Simulation summary

At the r2SCAN+rVV10 level, the 180° domain wall on (100) in polar orthorhombic (Pca21) ZrO2 (with the tetragonal pattern kept and the polar layers in register, strained across the polar axis by +1.5% along a and 0% along b) shows a mean bond length of Zr (inside a domain) of 2.168 Å, a mean bond length of Zr (at the wall) of 2.166 Å and a mean bond length of Zr (at the moving wall's transition state) of 2.178 Å.